DFT results

According to mBEEF, tetragonal VRh₃Ga₂ [P4/mmm] has a mean density of states in a window of roughly ±0.4 eV centred on EF of 0.536 states/eV per atom.
At the PBEsol level, orthorhombic WAu₅Pd₂ [Fmmm] shows a mean density of states in a window of roughly ±0.4 eV centred on EF of 0.674 states/eV per atom.
According to rVV10, Sb replacing Ta (Sb_Ta) (site 2 of 2) in hexagonal Ta₃CrSe₈ [P6̄m2] (substituted fraction x = 1/9) (remark: not the ground state) has a mean density of states in a window of roughly ±0.4 eV centred on EF of 0.604 states/eV per atom, a spin polarisation near the Fermi level of 14.47 % and a largest single-site spin moment (m_max) of 2.377 μ_B.
According to HSE06, neutral antisite Rh on the La sublattice (Rh_La) in tetragonal CaLaRh₂ [P4/mmm] (supercell of 32 atoms) has a mean density of states in a window of roughly ±0.4 eV centred on EF of 0.387 states/eV per atom.